Simulation summary

rev-vdW-DF2//r2SCAN+rVV10 gives the reaction Cu(hfac)2 → Cu(hfac)* + hfac* (Cu(hfac)2 = bis(hexafluoroacetylacetonato)copper) on clean Cu(111) surface (surface cell area 1.48 nm²) (remark: r2SCAN+rVV10 missed its lab check on barriers; a lower, reacted state exists; the adsorbed molecule has a nearly broken bond) a barrier height measured from the adsorbed state of 0.03 eV.
r2SCAN+rVV10 predicts that Mo substituting for S in free-standing monolayer 2H-WS$_2$ (remark: a lower bound, as the guest's own compounds aren't counted; not checked against measurements) has a ΔE$_f$, neutral charge state, W-rich, Mo supplied by bcc Mo of 4.28 eV and a ΔE$_f$, neutral charge state, S-rich, Mo supplied by bcc Mo of 5.56 eV.
rev-vdW-DF2 predicts that the reaction CoO(iPr-amd)* → Co(iPr-amd)* + O* on Co(0001) (iPr-amd: N,N'-diisopropylacetamidinate) (remark: this method missed its lab check; the saddle has no imaginary mode on a rigid slab; the barrier may be far too high, as the path may not begin at the reactant's lowest pose) has an activation energy from the adsorbed reactant of 0.90 eV.
r2SCAN predicts that the Sn$_{Hf}$ defect in monoclinic hafnium(IV) oxide (space group #14) (spin-polarized, total moment 1 μB at charge state -1 and 0 μB at charge state -2) (remark: one charge is never the lowest (negative U); the host also self-traps holes; such values missed their lab check) has an emission linewidth at 0 K for hole capture by the -2 charge state of 0.56 eV.